Computed values

| Formula | Space group | System | Functional | Remark | Surface energy per unit area [J m-2] | expt. |
|---|---|---|---|---|---|---|
| (110)-oriented HfPtNiIn surface | #216 | 9.0 Å thick layer | r2SCAN meta-GGA | - | 1.48 | - |
| Ba4SbTe2Br | I4/mmm | (100) surface, 10.3 Å film | DFT-LDA | doubtful: it includes the strain energy of another functional's geometry | 0.35 | - |
| (110)-oriented B19 MoPt surface | - | 5.8 Å thick layer | MEAM (force field) | - | 2.70 | - |
| RbLi2SbBr6 | R-3, No. 148 | (11-20) surface, 10.3 Å film | HISS+SOC | doubtful: it includes the strain energy of another functional's geometry | 0.12 | - |
| (0001)-oriented Pt$_{2}$Ag surface | #164 | 14.0 Å thick layer | EAM (force field) | - | 2.88 | - |
| (11$\bar{2}$0)-oriented CdInAsS surface | #160 | 10.6 Å thick layer | HSE06 hybrid DFT | - | 0.45 | - |
| (10$\bar{1}$0)-oriented HfRhGe surface | #189 | 17.0 Å thick layer | PET-OMat-S (machine-learned potential) | - | 2.05 | - |
| (11$\bar{2}$0)-oriented Y$_{4}$PtZn$_{2}$Al surface | #166 | 5.0 Å thick layer | DFT (PBEsol) | - | 1.15 | - |
| (100)-oriented Pt$_{4}$Si surface | #129 | 3.9 Å thick layer | SevenNet-0 (machine-learned potential) | - | 1.51 | - |
| (010)-oriented Pd$_{2}$Cu$_{3}$Ga$_{8}$ surface | #65 | 18.4 Å thick layer | r2SCAN+SOC | doubtful: it includes the strain energy of another functional's geometry | 1.14 | - |
| Ca3Sn | P63/m | (0001) surface, 11.0 Å film | PET-OMat-S (machine-learned potential) | - | 0.53 | - |
| (100)-oriented Nb$_{2}$Se surface | #12 | 20.8 Å thick layer | HSE06 hybrid DFT | doubtful: it includes the strain energy of another functional's geometry | 0.98 | - |
| (100)-oriented Al$_{2}$O$_{3}$ surface | #36 | 14.6 Å thick layer | optB88-vdW | doubtful: it includes the strain energy of another functional's geometry | 2.26 | Al2O3 (phase not stated): mean surface energy = 0.905 J/m² (polycrystal) |
| (110)-oriented Sc$_{4}$FeGa$_{3}$ surface | #123 | 6.8 Å thick layer | r2SCAN+rVV10 | doubtful: it includes the strain energy of another functional's geometry | 1.54 | - |
| Zr6MoRh | I4/mmm | (100) surface, 9.3 Å film | DFT (PBEsol) | - | 1.73 | - |
| (001)-oriented PtAu$_{5}$Cu$_{6}$ surface | #71 | 17.7 Å thick layer | HSE03 | doubtful: it includes the strain energy of another functional's geometry | 1.20 | - |
| (110)-oriented Ru$_{2}$IrSi$_{3}$ surface | #123 | 10.4 Å thick layer | DFT-LDA | doubtful: it includes the strain energy of another functional's geometry | 1.26 | - |
| (001)-oriented Ca$_{3}$Ir$_{2}$Zn$_{3}$ surface | #63 | 7.4 Å thick layer | HSE06 hybrid DFT | doubtful: it includes the strain energy of another functional's geometry | 0.80 | - |
| (001)-oriented MnP-type NiGe surface | - | 11.5 Å thick layer | rev-vdW-DF2 | doubtful: it includes the strain energy of another functional's geometry | 1.64 | - |
| (100)-oriented La$_{5}$Ir$_{2}$Zn$_{5}$ surface | #12 | 17.2 Å thick layer | r2SCAN+D3(BJ)-ATM | - | 1.10 | - |
| (110)-oriented TiIrZnGa surface | #216 | 10.8 Å thick layer | MACE-MPA-0 (machine-learned potential) | - | 1.34 | - |
| (0001)-oriented D019 MoCo$_{3}$ surface | - | 4.0 Å thick layer | MACE-MPA-0 (machine-learned potential) | - | 2.41 | - |
| (101)-oriented Y$_{5}$RhPd$_{4}$ surface | #123 | 10.1 Å thick layer | PET-OMAD-S (machine-learned potential) | - | 1.38 | - |
| Pt6Ni5Al | C2/m | (100) surface, 12.9 Å film | r2SCAN meta-GGA | doubtful: it includes the strain energy of another functional's geometry | 1.72 | - |